crystal & symmetry & functional & result \\
\hline
Sr$_{2}$DyNbO$_{6}$ & P2$_{1}$/c, monoclinic & r2SCAN & electron density of states mass 0.99 m_e; effective density of conduction states at 300 K 2.5e+19 per cm³; distance to the next conduction band 0.06 eV; hole mass 6.2 m_e; hole density of states mass 15 m_e; effective density of valence states at 300 K 1.4e+21 per cm³ \\
Tb$_{4}$Si$_{3}$S$_{12}$ & P2$_{1}$/c, monoclinic & r2SCAN & electron density of states mass 2.2 m_e; effective density of conduction states at 300 K 8.3e+19 per cm³; distance to the next conduction band 0.00 eV; hole mass 3.3 m_e; hole density of states mass 4.3 m_e; effective density of valence states at 300 K 2.2e+20 per cm³ \\
C3H7N2O4PS & P21/c & r2SCAN+rVV10 & electron density of states mass 7.8 m_e; effective density of conduction states at 300 K 5.5e+20 per cm³; distance to the next conduction band 0.00 eV; hole mass 24 m_e; hole density of states mass 20 m_e; effective density of valence states at 300 K 2.2e+21 per cm³ \\
FrMgInF$_{6}$ & Imma, orthorhombic & r2SCAN & electron density of states mass 0.56 m_e; effective density of conduction states at 300 K 1.1e+19 per cm³; distance to the next conduction band 2.53 eV; hole mass 11 m_e; hole density of states mass 13 m_e; effective density of valence states at 300 K 1.2e+21 per cm³ \\
NaSbO$_{2}$F$_{2}$ & P2$_{1}$/c, monoclinic & r2SCAN & electron density of states mass 0.60 m_e; effective density of conduction states at 300 K 1.2e+19 per cm³; distance to the next conduction band 2.24 eV; hole mass 19 m_e; hole density of states mass 27 m_e; effective density of valence states at 300 K 3.6e+21 per cm³ \\
C$_{4}$H$_{16}$Cl$_{4}$CuN$_{2}$O$_{2}$ & C2/c, monoclinic & r2SCAN+rVV10 & electron density of states mass 18 m_e; effective density of conduction states at 300 K 2e+21 per cm³; distance to the next conduction band of its spin 0.00 eV; distance to the conduction bottom of the other spin 3.95 eV; hole mass 9.0 m_e; hole density of states mass 4.9 m_e \\
CaMn2O4 & P21/m & r2SCAN+U & electron density of states mass 5.2 m_e; effective density of conduction states at 300 K 3e+20 per cm³; distance to the next conduction band of its spin 0.00 eV; hole mass 4.9 m_e; hole density of states mass 9.5 m_e; effective density of valence states at 300 K 7.3e+20 per cm³ \\
Cu$_{2}$MgV$_{2}$O$_{8}$ & C2/m, monoclinic & r2SCAN & electron density of states mass 12 m_e; effective density of conduction states at 300 K 1.1e+21 per cm³; distance to the next conduction band of its spin 0.01 eV; hole mass 4.3 m_e; hole density of states mass 3.6 m_e; effective density of valence states at 300 K 1.7e+20 per cm³ \\
CaV$_{2}$(PO$_{4}$)$_{2}$ & C2/c, monoclinic & r2SCAN+U & electron density of states mass 1.2 m_e; effective density of conduction states at 300 K 3.4e+19 per cm³; distance to the next conduction band of its spin 0.00 eV; distance to the conduction bottom of the other spin 0.51 eV; hole density of states mass 20 m_e; effective density of valence states at 300 K 2.2e+21 per cm³ \\
CeCr$_{4}$S$_{8}$ & R$\bar{3}$m, rhombohedral & r2SCAN & electron density of states mass 22 m_e; effective density of conduction states at 300 K 2.6e+21 per cm³; distance to the next conduction band of its spin 0.07 eV; distance to the conduction bottom of the other spin 0.32 eV; hole mass 3.6 m_e; hole density of states mass 8.2 m_e \\
monoclinic Ag5TbBa2S6 & C2/m, #12 & r2SCAN & electron density of states mass 0.63 m_e; effective density of conduction states at 300 K 1.3e+19 per cm³; distance to the next conduction band 0.68 eV; hole mass 1.1 m_e; hole density of states mass 1.1 m_e; effective density of valence states at 300 K 3e+19 per cm³ \\
Ca$_{6}$NbO$_{8}$ & Fm$\bar{3}$m, cubic & r2SCAN & electron density of states mass 2.0 m_e; effective density of conduction states at 300 K 6.9e+19 per cm³; distance to the next conduction band of its spin 0.00 eV; hole mass 2.4 m_e; hole density of states mass 3.5 m_e; effective density of valence states at 300 K 1.7e+20 per cm³ \\